Computed values

[B3LYP-D4/C-PCM with 12 explicit outer waters] [Pb(SO4)(OH)(H2O)3]⁻ dissolved in water, square pyramidal, singlet, ligand bound by 1 sulfuryl O; ligand, in any protonation state: sulfate: average Pb–O bond length to the ligand's sulfuryl O atoms = 2.575 Å, Pb–O(H) bond length (avg.) = 2.293 Å, d_avg(Pb–OH₂) = 2.683 Å, no. of H-bonds donated to outer H₂O = 5, number of H-bonds accepted from outer-shell waters = 10